Computed values

Within rev-vdW-DF2//r2SCAN+rVV10, methoxo(methyl)bis(methylcyclopentadienyl)hafnium adsorbed on a full inhibitor layer of aniline (bound by aniline → C6H6N* + ½ H2; 2.0 per nm²), less one molecule per cell, on clean (110) surface of tungsten (1.48 nm² cell) (remark: not checked against measurements) is found to have a molecular E_ads, negative for exothermic adsorption of -1.58 eV.